In experiments on SiC (cubic, F-43m), the smallest direct gap is 6.0 eV (300 K). We ran HSE on 6H-SiC (P63mc) and found that its calculated minimum direct band gap is 4.179 eV.